First-principles data

Calculations on the Mg(0001)/ML MoSe2 junction with r2SCAN+rVV10 yield a work per unit area to rigidly separate the interface of 0.433 J/m², an interlayer spacing at the contact of 2.817 Å, a WF of the contact of 3.960 eV and a shift of the vacuum level caused by the 2D overlayer of 0.453 eV.